DFT results

When an O atom (neighbours Ga at 1.89 Å (which has 4 O), Ga at 1.94 Å (4 O), Zn at 2.03 Å (4 O), Zn at 2.10 Å (5 O)) in low-density amorphous structure of InGaZnO4 at 5.24 grams per cubic centimetre (sample 2, generated by quenching, no defect introduced, smeared by 1 eV, energy axis anchored to the peak position measured for ZnO) is calculated with LAK with a full core hole on r2SCAN geometries (remark: not checked against measurements; a learned potential made the glass), the O K-edge absorption cross section at the 1st of 2 peaks is 1.54 Mb and the cross section at the 2nd of 2 maxima in the O K-edge NEXAFS is 0.39 Mb.

We ran r2SCAN with half a core hole on an O atom (of a hydroxyl; neighbours Zn at 1.94 Å (which has 4 O), Zn at 2.03 Å (5 O), Zn at 2.07 Å (4 O); H at 1.020 Å; 1.02 Å from the defect) at interstitial H (charge +1; as a hydroxyl; nearest metals Zn at 2.2 Å, Zn at 2.4 Å, Zn at 2.4 Å, Ga at 2.6 Å and Zn at 2.8 Å) in amorphous In-Ga-Zn-O (In:Ga:Zn = 1:3:6) (broadened by 1 eV, energy scale aligned to the experimental peak of ZnO) (remark: not checked against measurements; a learned potential made the glass; includes a lasting rearrangement of the glass) and found that its O K-edge absorption cross section at the 1st of 3 peaks is 1.09 Mb, its cross section at the 2nd of 3 maxima in the O K-edge NEXAFS is 1.24 Mb and its absolute height of the 3rd of 3 oxygen K-edge absorption peaks is 1.15 Mb.